Calculated properties

According to DFT (r2SCAN), OsSbTe (P21/c, no. 14) has a mean on site force constant (Os) of 286 N/m, a mean on site force constant (Sb) of 185 N/m and a mean on site force constant (Te) of 228 N/m.

At the DFT (r2SCAN) level, PtSnTe (P213, no. 198) (remark: without LO-TO splitting) shows a highest zone-center phonon frequency of 180 cm⁻¹.